Task: estimate the HSE06 hybrid DFT result for interstitial O near the Al2O3/In0.5Ga0.5As(001) interface, the In0.5Ga0.5As being As-terminated (0.2 Å into the In0.5Ga0.5As from interface 1, the upper As-terminated (001) face of In0.5Ga0.5As against Al2O3, bonded to 1 Al + 1 As at charge +2, bonded to 1 Al + 1 As at charge 0) (remark: one site in one model; this method missed its lab check).
Answer: isotropic As-75 hyperfine coupling of the atom with the most spin (charge state +1) 29.2 MHz